Calculations on FeZnO2 (P-6m2) with DFT (PBEsol) (remark: not the ground state) yield a net magnetic moment of 1.0 μB per atom.

Calculations on MnPtTe2 (Pmma) with vdW-DF-cx yield a net magnetic moment of 0.8 μB per atom.